DFT results

r2SCAN+rVV10 run on bare W(110), reaction [C4H9O3P]H* + MoF6 → [C4H9O3P]MoF5* + HF at a full inhibitor layer of butylphosphonic acid (bound by BuPO3H2 → PC4H10O3* + ½ H2; 5.4 per nm²), less one molecule per cell,, 1.48 nm² cell (remark: an unconfirmed saddle; the reference layer relaxed to a lower form) finished: length of the reacting H–F bond in the transition-state structure = 0.96 Å, length of the reacting Mo–O bond in the transition-state structure = 2.14 Å, length of the reacting O–H bond in the transition-state structure = 2.03 Å, length of the reacting Mo–F bond in the transition-state structure = 2.95 Å